DFT results

ωB97M-V/C-PCM//B3LYP-D4 with no outer waters gives the aqueous-phase reaction of [Cu(H3SiO4)(H2O)5]⁺ with H3SiO4⁻ giving [Cu(H3SiO4)2(H2O)4] + H2O (ligand, in any protonation state: silicate) (remark: the same calculation in ωB97M-V/SMD missed its lab check) a log10 K_assoc at T = 25 °C of 13.1.
r2SCAN+rVV10//rev-vdW-DF2 gives the bond scission of adsorbed SiH2Br that gives SiHBr* and H* on molybdenum (321) (remark: not checked against measurements) a reaction energy with each species adsorbed separately of -0.89 eV.
r2SCAN on HSE06 geometries gives V(O)-La(Hf) in baddeleyite-type HfO2 (charge 0, spin 1/2, on the O site with 3 Hf at a mean 2.08 Å, about C1 symmetry, nucleus: Hf with 7 O at 2.03 to 2.26 Å, 3.52 Å from the atom with the most spin) a spin-up minus spin-down electron count in the atom's Voronoi cell of 0.006 electrons.
LAK + Landauer transport gives the Σ29 (423)[11-2] symmetric tilt grain boundary in fluorite CoSi2 (remark: the same calculation in r2SCAN missed its lab check on pure metals' clean boundaries) a Sharvin-corrected specific resistance of 1.93 fΩ m², a ⟨R⟩, average electron reflection probability of 61.0 % and a Landauer conductance per unit area of 0.3156 ×10¹⁵ S/m².
optB86b-vdW on r2SCAN geometries predicts that a neutral V(C) center in ZrC (Fm-3m, no. 225) (remark: not checked against measurements) has a defect formation energy with the carbon chemical potential set to diamond of 1.19 eV.
DFT-r2SCAN gives an unsupported 1.14-nm-thick nanosheet with (100) faces, made of Rh (Fm-3m, no. 225) (6 atomic layers, with 6.9 N atoms/nm² adsorbed in an ordered layer on the top face) (remark: not checked against measurements) a [E(slab + n N) − E(slab) − (n/2) E(N2)]/n without ZPE of -0.56 eV.
DFT-r2SCAN gives Ru_Cu in a-Cu50Ta50 (mean over sites) (remark: not checked against measurements; a learned potential made the glass; only 2 sites gave a value; sites were chosen for an easy hop of the host's atom) an E_bind to an adjacent Cu vacancy (> 0 for attraction) of 0.04 eV and an energy barrier for hopping into an adjacent Cu vacancy of 0.83 eV.
transition-state theory on r2SCAN+rVV10 (no better than guessing on published processes) gives the initial uptake of Hf(NO3)4 with no inhibitor on bare TiN(100) versus amorphous SiO2 with 4.1 OH per nm² (precursor at 10 Pa) (remark: this method missed its lab check on sticking probabilities; first steps on ideal surfaces, not a film's selectivity; one patch of a glass that a learned potential made; the slab has a lower form; this approach missed its lab check on selectivity; uptake on TiN(100) may be too high) an orders of magnitude in uptake-rate ratio, TiN(100) over SiO2, at 250 °C of 2.6 and an orders of magnitude in uptake-rate ratio, TiN(100) over SiO2, at 350 °C of 3.2.
ωB97M-V/SMD//B3LYP-D4 gives the Si(NH2)(OH)2-N(SiH3)2 + H3O⁺ acid hydrolysis reaction in water (Si–N cleavage, silicon nitride cluster model) (3 further explicit waters, etchant at 1 mol/L, associative path) (remark: this method missed its lab check) a relative electronic energy of intermediate 3 (adduct, separated reactants as zero) of -100.0 kJ/mol, an Eel(TS4, Si–N cleavage) − Eel(separated reactants) of -85.9 kJ/mol and a relative electronic energy of the product complex (separated reactants set to zero) of -102.5 kJ/mol.
r2SCAN ΔSCF gives the mean line of the regular Mo atoms inside the electrode in a stack of monoclinic HfO2(010) between Mo(110) electrodes (remark: one small model of the interface) a Mo 3d5/2 core-electron binding energy (CEBE) from the Fermi level, with one-line calibration to experiment of 228.13 eV.
DFT-PBEsol gives rutile-type TiO2 with 2 substitutional Al on the Ti sublattice and 1 vacancy on the O sublattice per 16-formula-unit cell (lowest arrangement found, (100) film clamped to the lattice of RuO2, space group P1, the ideal rutile cell's axes, single domain at 0 K and fixed strain) (remark: the same calculation in r2SCAN+rVV10 missed its lab check; the rutile cell can't hold a distortion that may lower it; the cell is polar, so this may be a frozen ferroelectric's response; undoped rutile TiO2 comes out much too soft) a static relative permittivity εr (lowest principal value) of 54.6, a second-largest principal static dielectric constant of 88.9 and a largest principal static dielectric constant of 105.
B2GP-PLYP-D3(BJ)//ωB97X-D3(BJ) predicts that the gas-phase ion-pair formation e⁻ + Mo(allyl)3 → Mo(allyl)2⁺ + allyl⁻ + e⁻ (remark: not checked against measurements) has a thermodynamic threshold (T = 0 K) of 8.69 eV.